Compound; Space group; System; Theory; Remark; Defect formation energy [eV]
monoclinic NaOH; P21/m; neutral H vacancy, 24-atom cell, from the pure elements; DFT-PBEsol; -; 2.93
Ba2Al4Si3Ge; P-4m2; neutral Si vacancy (5-fold site), 30-atom cell, from the pure elements; DFT-HSE06; doubtful: it includes the strain energy of another functional's geometry; 2.06